First-principles data

- SiHF3 adsorbed on the Mo(321) surface: rev-vdW-DF2 (remark: this method missed its lab check on binding energies; some starts fell apart, so it may be short-lived) adsorption free energy in the harmonic approximation at 200 °C and 10 Pa 0.76 eV, adsorption free energy in the harmonic approximation at 300 °C and 10 Pa 0.99 eV, adsorption free energy in the harmonic approximation at 400 °C and 10 Pa 1.20 eV